DFT results

## MgZrAg [P4/nmm], (100)-oriented surface, 11.5 Å thick
r²SCAN+SOC results
remark: doubtful: it includes the strain energy of another functional's geometry
surface energy γ: 1.43 J m-2

## MnNi3Se4 [P-43m], arsenic atom occupying a selenium lattice site (As_Se), substitution level 1/16
HSE results
remark: doubtful: the average over energy may be far from the value at the Fermi level itself, and can even change the other way
D(E) averaged from about 0.4 eV below to about 0.4 eV above EF: 0.354 states/eV per atom

## LaPdZn2Si [Imm2], (010) surface, 8.6 Å film
HSE results
workfunction: 3.39 eV

## Ba3In3Ga2 [P63/mmc], neutral nitrogen interstitial (N_i), periodic cell with 32 atoms
vdW-DF results
D(E) averaged from about 0.4 eV below to about 0.4 eV above EF: 0.495 states/eV per atom

## Pb5Sn3SSe7 [Pm], neutral selenium-on-lead antisite (Se_Pb) (site 2 of 5), 32-atom simulation cell, with respect to the elemental phases
HSE results
remark: doubtful: it includes the strain energy of another functional's geometry
formation energy E_f: 2.05 eV

## ordered Sn0.875Ge0.125Te [Cm]
rev-vdW-DF2 results
remark: doubtful: the cell and its end members may not have kept one structure
ΔE_mix vs. Pnma SnTe and Pnma GeTe: 7.489 meV per atom

## BaSrAg2Sn12 [I4/mmm]
TM results
D(E) averaged from about 0.4 eV below to about 0.4 eV above EF: 0.433 states/eV per atom

## Y3AsTe2 [P-3m1], scandium atom occupying an yttrium lattice site (Sc_Y) (next to 3 As and 3 Te), substitution level 1/12
TM results
D(E) averaged from about 0.4 eV below to about 0.4 eV above EF: 0.505 states/eV per atom